According to DFT-HSE06, CsRbOsO4 (I-4) has a formation energy of -1.28 eV per atom.
At the DFT-PBEsol level, Li4SrCS (P-6m2) shows a formation energy of -0.15 eV per atom.